When Pb<sub>2</sub>STe (P4/mmm) is calculated with SevenNet-l3i5 (machine-learned potential), the volume is 31.5 A^3/atom.